Calculated properties

We ran r2SCAN with a full core hole on an O atom (of a hydroxyl; neighbours Ga at 1.84 Å (which has 4 O), Zn at 2.00 Å (4 O); H at 0.982 Å; 0.98 Å from the defect) at interstitial H (charge +1; as a hydroxyl; nearest metals Ga at 2.3 Å, Zn at 2.6 Å, Zn at 2.8 Å, Ga at 3.3 Å and In at 3.5 Å) in InGaZnO₄ in a low-density amorphous state at 5.24 g/cm³ (remark: such values missed their lab check; a learned potential made the glass) and found that its shift in the O K-edge absorption threshold with respect to the same atom without the defect is 1.84 eV and its shift of the intensity-weighted mean energy of the O K-edge absorption vs. the same atom with the defect absent is 0.91 eV.
We ran HSE06 at r2SCAN's lattice on the complex formed by a substitutional nitrogen impurity at the oxygen site and sodium in an interstitial position in alpha-quartz silica (P3₂21) (charge +1, C1 symmetry, local vibrational mode: the highest of 2, an asymmetric Si-N-Si stretch, in a phonon gap) (remark: its lab check passed, but had no case like this) and found that its harmonic vibrational frequency is 1031 cm-1.